Computed values

| compound | space group | theory | result |
|---|---|---|---|
| cubic Hg$_{4}$SbTe$_{3}$ | P-43m | PBEsol | fully quasi-harmonic average linear thermal expansivity at 300 K using the PBEsol functional 6.8 10⁻⁶/K; PBEsol thermal expansion mode cancellation ratio −α$_{neg}$/α$_{pos}$ at 300 K 50 % |
| tetragonal KIr$_{2}$As$_{2}$ | I4/mmm | PBEsol | electrical resistivity at 300 K 32 uOhm cm |